Simulation summary

Compound; Symmetry; System; Method; Remark; Result
bare β-Si3N4 (10-10) surface; -; C atom (bonded to 3 H and O) of intact adsorbed MeOH, areal coverage of 0.76 per square nanometer; r²SCAN ΔSCF on r²SCAN+rVV10 geometries; "not checked against measurements; less sure, as electrons probably drifted into a level that the hole pulls down"; "core-level C 1s binding-energy shift (relative to C bonded to 3 H and O in gaseous MeOH) 1.44 eV; final-state (screening) part of the C 1s shift (relative to C bonded to 3 H and O in gaseous MeOH) -1.37 eV"
Ga-O bond breaking by acid hydrolysis (H3O⁺, aqueous) in the GaF2(H2O)-OGa(OH)2(H2O) cluster model of Ga2O3; -; hydrolysis in 1 M etchant with 3 extra explicit solvent waters; B3LYP-D4/C-PCM; "this method missed its lab check; the metal has fewer neighbors than in many solids, so may react far more easily than its film; the metal may hold too few waters; ωB97M-V's barriers on metals are below measured ones; forms with a further bridge, which can be much lower, were left out"; Gibbs energy rise at 25 °C (between the two points that set ωB97M-V's barrier) 41.9 kJ/mol
Mo3Si; Pm-3n; vacancy-mediated migration of iron, substitutional on the Mo site, paired with V_Mo; RPBE on r²SCAN geometries; "the same calculation in r2SCAN missed its lab check; an upper bound"; activation energy of diffusion at a fixed vacancy concentration 2.00 eV
hydroxylated (-111)-oriented monoclinic HfO2 surface with 2.3 × 10¹⁴ terminal and 2.3 × 10¹⁴ bridging OH per cm²; -; band of the bend of OH bonded to Hf (one mode per cell) at the reacting site before the step O-H* + Si(nPr)Cl3 → O-Si(nPr)Cl2* + HCl, cell area 1.3 nm²; r²SCAN+rVV10; not checked against measurements; infrared intensity (per cell, field normal to the surface) 23 km/mol
GaP; -; pair made of substitutional magnesium on the gallium site and substitutional oxygen on the phosphorus site (MgGa–OP), global-minimum configuration found for each charge state; DD-r²SCAN; not checked against measurements; "transition level above valence band (-1/-2) 1.88 eV; pressure coefficient of the transition level's height above the valence band (-1/-2) -8 meV/GPa; pressure coefficient of the transition level's depth below the conduction band (-1/-2) -10 meV/GPa"
Ni; -; pair made of a germanium substitutional and a lattice vacancy (GeNi–VNi), at the global minimum of its migration energy profile; GGA-PBEsol; the same calculation in RPBE missed its lab check; "lowest principal value of the elastic dipole (positive if it expands the crystal) -2.9 eV; middle principal value of the elastic dipole (positive if it expands the crystal) -2.2 eV; highest principal value of the elastic dipole (positive if it expands the crystal) -2.1 eV"
amorphous In-Ga-Zn-O (In:Ga:Zn = 1:4:1); -; "O atom (bonded to 2 Ga and 1 Zn; 3.78 Å from the defect) at an O vacancy holding two H (charge +2; as one H on metal and a hydroxyl; the missing O was bonded to 1 In, 1 Ga and 1 Zn; nearest metals Ga at 2.0 Å, In at 2.2 Å, Zn at 2.2 Å, Ga at 3.2 Å and Ga at 3.8 Å)"; LAK on r²SCAN geometries; "such values missed their lab check; a learned potential made the glass; the sign means little, as η is near 1"; quadrupole coupling C_Q of ¹⁷O 5.20 MHz
GaAs(110), with one OH on each top Ga and one H on each top As; -; "band of the O-H stretch of OH bonded to Ga (the lower in wavenumber of 2 such; one mode per cell) at the reacting site after the step O-H* + SiMe3(NMe2) → O-SiMe3* + HNMe2, 1.4 nm² cell"; GGA-PBEsol; "not checked against measurements; the product may have lower forms; rough, from few k-points"; infrared intensity (per cell, summed over both in-plane directions) 500 km/mol
InAs (F-43m) at a substitutional Sn doping level of 2.8×10²⁰ cm⁻³ (As-site dopant fraction x = 1.56%); -; neutral dopant superlattice, r2SCAN+rVV10 cell parameters of the undoped host; r²SCAN; not checked against measurements; "mean linear lattice strain if the cell were freed 0.121 %; linear lattice strain per dopant density 4.36 Å³; calculated change in the band gap from the dopants' lattice strain alone -0.020 eV"
the aqueous cleavage of the Ti-N bond of Ti(OH)3-NHTi(OH)3 (a cluster model of the oxidised surface of a nitride of Ti) by HO2⁻ (keeping its O-O bond); -; 3 further explicit waters, etchant at 1 mol/L, a path on which the metal first binds the new group; r²SCAN-D4/SMD//B3LYP-D4; "this method missed its lab check; in ωB97M-V/SMD it lies below a neighboring minimum, so is no barrier from that side; includes the metal's uptake of water; the metal may hold too few waters; forms with a further bridge, which can be much lower, were left out"; Gibbs energy of the second transition state relative to the separated reactants (H transfer, 25 °C) -76.5 kJ/mol
InP; -; substitutional silver on the indium site (AgIn), global-minimum configuration found for each charge state; r²SCAN; -; isotropic principal value of the elastic dipole (positive if it expands the crystal) (charge -2, Fermi level at the valence band top) -1.9 eV
gaseous Mn(OH)(acac); -; name: (acetylacetonato)(hydroxo)manganese; G0W0@ωB97X-D3(BJ)//ωB97X-D3(BJ); not checked against measurements; "binding energy of occupied level 19 (counted from the highest, with levels of like energy grouped) 14.0 eV; binding energy of occupied level 20 (counted from the highest, with levels of like energy grouped) 14.2 eV; binding energy of occupied level 21 (counted from the highest, with levels of like energy grouped) 14.4 eV; binding energy of occupied level 22 (counted from the highest, with levels of like energy grouped) 14.5 eV; binding energy of occupied level 23 (counted from the highest, with levels of like energy grouped) 14.6 eV; binding energy of occupied level 24 (counted from the highest, with levels of like energy grouped) 14.9 eV"